Simulation summary

Calculations on an O vacancy with added H near the interface of amorphous Al2O3 on amorphous SiO2 (2.1 Å into the amorphous Al2O3 from interface 1) with HISS (remark: one site in one model; a metastable level in HSE06; the glass itself may hold the carrier; the same calculation in HSE06 missed its lab check) yield a (+1/0) charge transition level above the VBM of amorphous Al2O3 of 5.71 eV.